Q: What does vdW-DF3-opt1 give for monoclinic GaAl₂Li₃S₆ (No. 8)?
A: The energy of mixing ΔE_mix (reference states: LiAlS₂ and LiGaS₂, both in space group R3m) is 0.497 meV per atom.

Q: What does CHGNet 0.3.0 (machine-learned potential) give for BaAg2GaSn (P4/nmm)?
A: The atomic volume is 25.9 Å3/atom.

Q: What does PBEsol give for the (001) face of orthorhombic NiRu₂ (No. 63) (8.4 Å slab)?
A: The workfunction is 5.22 eV.

Q: What does r2SCAN+rVV10+SOC give for Sb_Sn (site 2 of 3) in trigonal Sn₃Pb₃SSe₅ (No. 156) (1/12 substitution) (remark: doubtful)?
A: The substitutional energy is 0.92 eV.